First-principles data

Compound, Space group, Theory, Result
Co2MnAl, P4/mmm, r²SCAN, orbital-resolved DOS at EF for Co 3d (eV⁻¹ per Co atom) 0.50; orbital-resolved DOS at EF for Mn 3d (eV⁻¹ per Mn atom) 0.35; orbital-resolved DOS at EF for Al 3p (eV⁻¹ per Al atom) 0.13
NbPd9Sn2, "P4/mmm, No. 123", r²SCAN, interband contribution to ε2 at 3 eV 17; interband contribution to ε2 at 5 eV 6.4